(10-1)-oriented Sc2Se2O10Te surface in P2_1/c, terminated by a half-occupied layer of O, with O, O, a half-occupied layer of O, 2 O, SeTe, O, Sc2O2, Se2O2, Sc2O2, O, SeTe, 2 O and 2 O beneath, from the bulk band edges | HSE06 | electron affinity: 3.07 eV
(100)-oriented C10H13O11Pr surface in P-1, terminated by H (out of CH2O2), with H (out of 3 H), 2 O, a half-occupied layer of O, 2 H (out of 3 H), H, CHO2 (out of CH2O2) and O beneath, from the bulk band edges | r2SCAN+rVV10 (remark: 4f levels left out) | electron affinity: 3.52 eV
SrZrN2 in R-3m, (10-14) surface, ending in N over SrZr, from the bulk band edges | HSE06 | electron affinity: 2.14 eV
(10-12)-oriented Mg2CaSb2 surface in P-3m1, terminated by a half-occupied layer of Ca, with Mg beneath, from the bulk band edges | HSE06 | electron affinity: 2.34 eV
(010)-oriented CeB2O4Cl surface in P-1, Cl-terminated, with Ce, O and O beneath, from the bulk band edges | r2SCAN+U | electron affinity: 3.83 eV
K2PdS2 in Immm, (010) surface, ending in S over K2Pd, from the bulk band edges | r2SCAN | electron affinity: 4.08 eV
(11-1)-oriented AgSiF5 surface in C2/c, Ag-terminated, with F beneath, from the bulk band edges | HSE06 | electron affinity: 2.54 eV
(20-1)-oriented BaCF surface in C2/m, F-terminated, with C beneath, from the bulk band edges | HSE06 | electron affinity: 1.34 eV
(112)-oriented CaSiP2O8 surface in C2/m, O-terminated, with O and P beneath, from the bulk band edges | HSE06 | electron affinity: 2.14 eV
(33-1)-oriented Be2ZnTe3 surface in Cc, Be2ZnTe3-terminated, with Be2ZnTe3 beneath, from the bulk band edges | r2SCAN | electron affinity: 3.00 eV
(100)-oriented ZnHgTe2 surface in P-4m2, HgTe-terminated, with ZnTe beneath, from the bulk band edges | r2SCAN+rVV10 | electron affinity: 4.65 eV
(011)-oriented Sb8Se3S9 surface in P-1, terminated by 2 S, with Se beneath, from the bulk band edges | r2SCAN+rVV10 | electron affinity: 4.70 eV
(0001)-oriented SrGeWO6 surface in P312, terminated by a half-occupied layer of Sr, with 3 O beneath, from the bulk band edges | HSE06 | electron affinity: 1.55 eV
SrCa2O3 in P-3m1, (10-12) surface, ending in SrCa2O3 over SrCa2O3, from the bulk band edges | r2SCAN | electron affinity: 0.21 eV
(11-20)-oriented In4CdAs4S surface in R3m, In4CdAs4S-terminated, with In4CdAs4S beneath, from the bulk band edges | HSE06 | electron affinity: 4.71 eV
KCrO2 in R-3m, (10-11) surface, ending in half a plane of K over O, from the bulk band edges | HSE06 (remark: The ionisation energy lies outside the usual range, so it may be wrong) | electron affinity: -2.05 eV
(10-10)-oriented RhAlO3 surface in P6_3/mmc, AlO2-terminated, with Rh2O2 beneath, from the bulk band edges | r2SCAN | electron affinity: 3.20 eV
(02-21)-oriented PdCaBa3O6 surface in R-3c, O-terminated, with BaCa beneath, from the bulk band edges | HSE06 | electron affinity: 1.65 eV
(100)-oriented K2OHBr surface in P2_1/m, O-terminated, with 2 K beneath, from the bulk band edges | r2SCAN | electron affinity: 0.58 eV
(11-2)-oriented Al2GaCu3Se6 surface in C2, terminated by 3 Cu, with 3 Se, 3 Cu, 3 Se and Ga2Al beneath, from the bulk band edges | HSE06 | electron affinity: 3.77 eV
(010)-oriented CaRbBr3 surface in Pnma, RbBr-terminated, with Br beneath, from the bulk band edges | HSE06 | electron affinity: 0.81 eV
SnSbBS4 in P21, (001) surface, ending in SbS over BS, from the bulk band edges | HSE06 | electron affinity: 3.46 eV
Sr6Si2O in P21/c, (001) surface, ending in half a plane of O over 2 Sr, from the bulk band edges | r2SCAN | electron affinity: 2.23 eV
LiSrBO3 in P21/c, (10-1) surface, ending in LiO over O, from the bulk band edges | r2SCAN | electron affinity: 0.03 eV
Ba2ZnS3 in Pnma, (100) surface, ending in half a plane of Ba over S, from the bulk band edges | HSE06 | electron affinity: 2.05 eV
(11-1)-oriented WYN3 surface in C2/c, W-terminated, with YN beneath, from the bulk band edges | HSE06 | electron affinity: 0.52 eV
(10-10)-oriented Ba3CoC3N3 surface in P6_3/m, N-terminated, with Ba beneath, from the bulk band edges | r2SCAN | electron affinity: 1.10 eV
(210)-oriented AlIn3Sb4 surface in P-43m, Sb-terminated, with InAl beneath, from the bulk band edges | HSE06 | electron affinity: 3.75 eV
(110)-oriented Sn2ZnCdCu4S8 surface in P-42m, CdZnSn2S4-terminated, with Cu4S4 beneath, from the bulk band edges | r2SCAN | electron affinity: 4.98 eV
Mg3CdO4 in Pmn21, (100) surface, ending in MgCdO2 over O, from the bulk band edges | r2SCAN | electron affinity: 3.22 eV
(011)-oriented Al2Y4O9 surface in P2_1/c, terminated by a half-occupied layer of O, with a half-occupied layer of O and Al beneath, from the bulk band edges | r2SCAN | electron affinity: 1.52 eV
C4H8Cl2NpO3 in C2/c, (11-1) surface, ending in Cl (out of HCl) over H, H (out of HCl) and H, from the bulk band edges | r2SCAN+rVV10 | electron affinity: 6.20 eV